First-principles data

1. a-InGaZnO (In:Ga:Zn = 4:1:1), O atom (bonded to 3 In; to 3 In and 1 Ga without the defect; 2.72 Å from the defect) at an O vacancy holding one H (charge +1; as H on metal; the missing O was bonded to 1 In and 2 Ga; nearest metals Ga at 1.8 Å, In at 2.3 Å, Ga at 2.7 Å, In at 3.6 Å and In at 3.6 Å): HSE06 on r²SCAN geometries (remark: such values missed their lab check; a learned potential made the glass; the sign means little, as η is near 1) electric quadrupole coupling constant C_Q of the O-17 nucleus 3.44 MHz
2. layer of adsorbed C atoms on Si-terminated ZrSi$_{2}$(021) (c < a < b setting), slab cell with a surface area of 0.92 nm²: rev-vdW-DF2 (remark: not checked against measurements) E$_{f}$ per adsorbate at 1.1 nm⁻² (average, referenced to CH$_{4}$(g) and H$_{2}$(g)) 1.34 eV, E$_{f}$ per adsorbate at 4.4 nm⁻² (average, referenced to CH$_{4}$(g) and H$_{2}$(g)) 1.71 eV
3. gas-phase reaction NbO(OtBu)3 → NbO(OtBu)2 + OtBu: a collision-limit estimate on ωB97M(2)//PBE0-D3(BJ) (remark: not checked against measurements) log10 of the upper-bound first-order rate constant (s⁻¹) in the high-pressure limit at 200 °C -30.6, log10 of the upper-bound first-order rate constant (s⁻¹) in the high-pressure limit at 300 °C -21.5, log10 of the upper-bound first-order rate constant (s⁻¹) in the high-pressure limit at 400 °C -15.2
4. wurtzite GaN [P63mc], Ga on N's site, charge -1, spin 1/2, about Cs symmetry, nucleus: Ga with 4 N at 1.92 to 1.96 Å, 4.99 Å from the atom with the most spin, mean of 2 alike: HSE06 nuclear quadrupole coupling constant (NQCC) of gallium-69 5.93 MHz, EFG asymmetry parameter η 0.33, Voronoi atomic spin population ρ 0.006 electrons, s-orbital spin population in the atom's PAW sphere 0.002 electrons, atomic p spin population ρ$_{p}$ (PAW sphere) 0.003 electrons, integrated d spin density inside the atomic PAW sphere 0.002 electrons